First-principles data

Crystal	Functional	Result
BaNiF₆(112̄0) (R3̄m)/HfO₂(111̄) (P2₁/c) heterostructure	r²SCAN+rVV10 with HSE06 band edges	Ev(BaNiF₆) - Ev(HfO₂) -2.68 eV; Ec(BaNiF₆) - Ec(HfO₂) -4.37 eV
ZnGa₂O₄(100) (Fd3̄m)/PtAs₂(100) (Pa3̄) heterostructure	r²SCAN+rVV10 with HSE06 band edges	Ev(ZnGa₂O₄) - Ev(PtAs₂) -3.42 eV; Ec(ZnGa₂O₄) - Ec(PtAs₂) 0.288 eV
Pmn21 Te2SO7(010) on P63/mmc BaAgP(10-10)	r²SCAN+rVV10 with HSE06 band edges	Ev(Te₂SO₇) - Ev(BaAgP) -4.56 eV; Ec(Te₂SO₇) - Ec(BaAgP) -0.474 eV
ZrO₂(001) (P4₂/nmc)/BaSnO₃(100) (Pm3̄m) heterostructure	r²SCAN+rVV10 with HSE06 band edges	Ev(ZrO₂) - Ev(BaSnO₃) -1.03 eV; Ec(ZrO₂) - Ec(BaSnO₃) 2.08 eV
WS₂(0001) (P6₃/mmc)/InSe(0001) (R3m) heterostructure	r²SCAN+rVV10 with HSE06 band edges	Ev(WS₂) - Ev(InSe) 0.421 eV; Ec(WS₂) - Ec(InSe) 0.801 eV
KCl(100) (Fm3̄m)/WSe₂(0001) (P6₃/mmc) heterostructure	r²SCAN+rVV10 with HSE06 band edges	Ev(KCl) - Ev(WSe₂) -2.20 eV; Ec(KCl) - Ec(WSe₂) 2.98 eV
Ba₂In₂O₅(100) (Ima2)/InP(110) (F4̄3m) heterostructure, fit 2	r²SCAN+rVV10 with HSE06 band edges	Ev(Ba₂In₂O₅) - Ev(InP) -1.34 eV; Ec(Ba₂In₂O₅) - Ec(InP) -0.539 eV
CdS(112̄0) (P6₃mc)/Na₃OCl(100) (Pm3̄m) heterostructure	r²SCAN+rVV10 with HSE06 band edges	Ev(CdS) - Ev(Na₃OCl) 0.361 eV; Ec(CdS) - Ec(Na₃OCl) -1.11 eV